First-principles data

Q: What does PET-MAD corrected by r²SCAN, by classical dynamics give for La3Bi5O12 (lanthanum bismuth oxide) (I-43m) (element: O, temperature: 1200, vacancies: 2)?
A: The base-10 logarithm of the oxygen tracer diffusivity D* (or its upper bound) at 1200 K and 2% vacancies on the O sublattice, by MD using a DFT-corrected machine-learning potential is -6.74 cm²/s and the log O-ion conductivity (or upper bound) at 1200 K with 2% O vacancies is -1.58 log₁₀ of S/cm.